Pd$_2$Au$_7$ (space group P$\bar{3}$1m) by EAM (force field) => elastic constant C$_{44}$ 28.10 GPa, Poisson's ratio (Hill) 0.413, longitudinal wave velocity of the polycrystalline aggregate 3.472 km s⁻¹, aggregate shear-wave velocity V$_S$ 1.339 km s⁻¹, Θ$_D$ (elastic) 177.7 K
SrCaNI (space group P$\bar{3}$m1) by MACE-MPA-0+D3(BJ) (machine-learned potential) => elastic constant C$_{44}$ 28.22 GPa, Poisson's ratio (Hill) 0.255, longitudinal wave velocity of the polycrystalline aggregate 4.573 km s⁻¹, aggregate shear-wave velocity V$_S$ 2.624 km s⁻¹, Θ$_D$ (elastic) 300.0 K
La$_2$PtAu (space group P4/mmm) by PET-OMat-S (machine-learned potential) => elastic constant C$_{44}$ 10.78 GPa, Poisson's ratio (Hill) 0.401, longitudinal wave velocity of the polycrystalline aggregate 2.938 km s⁻¹, aggregate shear-wave velocity V$_S$ 1.193 km s⁻¹, Θ$_D$ (elastic) 136.0 K
Al2CTe (space group I-42d) by PET-OMat-S (machine-learned potential) => elastic constant C$_{44}$ 79.06 GPa, Poisson's ratio (Hill) 0.247, longitudinal wave velocity of the polycrystalline aggregate 6.120 km s⁻¹, aggregate shear-wave velocity V$_S$ 3.548 km s⁻¹, Θ$_D$ (elastic) 439.9 K
SrAlInSnO6 (space group R3) by SevenNet-l3i5 (machine-learned potential) => elastic constant C$_{44}$ 51.92 GPa, Γ-point frequency of the computational cell's topmost phonon branch 644.4 1/cm, excess enthalpy over a mechanical mixture of R3 SrIn$_2$SnO$_6$ and R3 SrAl$_2$SnO$_6$ -2.302 meV atom⁻¹, Poisson's ratio (Hill) 0.308, longitudinal wave velocity of the polycrystalline aggregate 6.061 km s⁻¹, aggregate shear-wave velocity V$_S$ 3.193 km s⁻¹
MgHgBe$_2$Te$_4$ (space group P3m1) by PET-MAD-S 1.6 (machine-learned potential) => elastic constant C$_{44}$ 16.34 GPa, Poisson's ratio (Hill) 0.299, longitudinal wave velocity of the polycrystalline aggregate 3.594 km s⁻¹, aggregate shear-wave velocity V$_S$ 1.925 km s⁻¹, Θ$_D$ (elastic) 209.8 K
Mg$_6$SnAl (space group P4/mmm) by PET-MAD-S 1.6 (machine-learned potential) => elastic constant C$_{44}$ 30.03 GPa, Poisson's ratio (Hill) 0.233, longitudinal wave velocity of the polycrystalline aggregate 5.427 km s⁻¹, aggregate shear-wave velocity V$_S$ 3.201 km s⁻¹, Θ$_D$ (elastic) 380.6 K
Ga$_7$P$_3$Bi$_3$Sb (space group R3m) by SevenNet-l3i5 (machine-learned potential) => elastic constant C$_{44}$ 19.20 GPa, Poisson's ratio (Hill) 0.326, longitudinal wave velocity of the polycrystalline aggregate 3.552 km s⁻¹, aggregate shear-wave velocity V$_S$ 1.804 km s⁻¹, Θ$_D$ (elastic) 201.6 K
Rb$_2$Pt (space group Fm$\bar{3}$m) by DFT (LDA) => elastic constant C$_{44}$ 4.11 GPa, Poisson's ratio (Hill) 0.371, longitudinal wave velocity of the polycrystalline aggregate 2.306 km s⁻¹, aggregate shear-wave velocity V$_S$ 1.042 km s⁻¹, Θ$_D$ (elastic) 106.1 K
Hf$_4$CoP (space group I422) by PET-OMat-S (machine-learned potential) => elastic constant C$_{44}$ 58.15 GPa, Poisson's ratio (Hill) 0.329, longitudinal wave velocity of the polycrystalline aggregate 4.012 km s⁻¹, aggregate shear-wave velocity V$_S$ 2.027 km s⁻¹, Θ$_D$ (elastic) 258.6 K
PdIn$_2$ (space group Fm$\bar{3}$m) by HISS => elastic constant C$_{44}$ 28.65 GPa, Poisson's ratio (Hill) 0.362, longitudinal wave velocity of the polycrystalline aggregate 3.847 km s⁻¹, aggregate shear-wave velocity V$_S$ 1.789 km s⁻¹, Θ$_D$ (elastic) 215.3 K
NaSrRhF6 (space group P312) by PET-MAD-S 1.6 (machine-learned potential) => elastic constant C$_{44}$ 36.59 GPa, Poisson's ratio (Hill) 0.344, longitudinal wave velocity of the polycrystalline aggregate 4.578 km s⁻¹, aggregate shear-wave velocity V$_S$ 2.232 km s⁻¹, Θ$_D$ (elastic) 302.1 K